First-principles data

underdense amorphous InGaZnO4 of density 5.24 g/cm³, Zn atom (bonded to 4 O at 1.92 to 2.01 Å), pristine structure from quench run 1 by LAK on r2SCAN geometries (remark: such values missed their lab check; a learned potential made the glass; the sign means little, as η is near 1) => nuclear quadrupole coupling constant C_Q of ⁶⁷Zn 20.8 MHz